DFT results

rock salt strontium telluride (Fm-3m) by r2SCAN+D3(BJ) => highest Γ-point phonon frequency of the simulation cell 131.2 cm⁻¹
Ca3In2As4 (Pnnm), (001) surface, 8.7 Å film by PBEsol => average nearest-neighbor distance 2.727 angstrom, slab thickness between the outermost nuclei 7.055 angstrom, shortest nearest-neighbor distance 2.601 angstrom